r²SCAN on r²SCAN+rVV10 geometries predicts that Se-site-doped 2H-WSe2 (P63/mmc) with an atomic ratio Si/(Se + Si) of 2.08% (6.7×10²⁰ cm⁻³) (layered crystal in bulk form, neutral dopant superlattice, r2SCAN+rVV10 cell parameters of the undoped host, SOC excluded) (remark: not checked against measurements) has an energy of the electron valley a fraction 0.25 from K toward H, referenced to the CBM, undoped host of 0.255 eV, a Δ energy of the conduction valley 0.25 of the way from K to H above the CBM, doped vs. undoped of -0.024 eV, a depth of the valence valley at K below the valence band edge in the undoped host of 0.225 eV and a change on doping of the energy by which the K valence valley sits below E_V of -0.129 eV.

HSE06 on r²SCAN+rVV10 geometries gives 2H-MoSe2 (P63/mmc) with Br on 2.08% of the Se sites (6.7×10²⁰ cm⁻³) (bulk layered crystal, periodic array of neutral dopants, at the undoped r2SCAN+rVV10 lattice, no spin-orbit coupling) (remark: not checked against measurements; its carriers are neither clearly free nor bound) an energy of the electron valley a fraction 0.25 from K toward H, referenced to the CBM, undoped host of 0.170 eV, a Δ energy of the conduction valley 0.25 of the way from K to H above the CBM, doped vs. undoped of 0.070 eV, a depth of the valence valley at K below the valence band edge in the undoped host of 0.272 eV and a change on doping of the energy by which the K valence valley sits below E_V of -0.013 eV.